Computed values

With GGA-PBEsol, we obtain for cubic SrTiO₃ in No. 221 a structural energy difference relative to the R3m form of 0.19 meV atom⁻¹.
With GGA-PBEsol, we obtain for ordered Ga₁.₅Al₀.₅O₃ in No. 8 (under uniaxial strain of +1% in the [010] direction) a conduction-band effective mass of 0.27 m0.
With GGA-PBE, we obtain for La1 O4 Sc1 Zn1 in No. 107 a conduction-band effective mass of 0.69 m0.
With SevenNet-l3i5 (machine-learned potential), we obtain for B8 Os1 Rh3 in No. 38 an E_form of -0.27 eV atom⁻¹.
Calculations on Zn3SiTe in Pmmm with MACE-MPA-0 (machine-learned potential) (remark: doubtful: it relaxed to a cell whose proportions differ from the given one's by over 8%; without LO-TO splitting) yield a highest optical phonon frequency at Γ of 347 cm⁻¹.
With GGA-PBE, we obtain for YBaCuFeO5 in P4mm (-1.5% biaxial strain in the (001) plane, other dimensions held) a DOS near E_F (about ±0.2 eV) of 0.206 states/eV per atom, a maximum site-projected spin moment of 3.250 μ_B and an E(ε) − E(0) of 8.185 meV atom⁻¹.
Calculations on Al6 As6 Ga1 P1 in No. 8 with GFN1-xTB (tight binding) (remark: without LO-TO splitting) yield a highest optical phonon frequency at Γ of 408 cm⁻¹.
Calculations on Al1 Ga5 N6 in No. 146 with GFN1-xTB (tight binding) yield a B_0 of 98 GPa.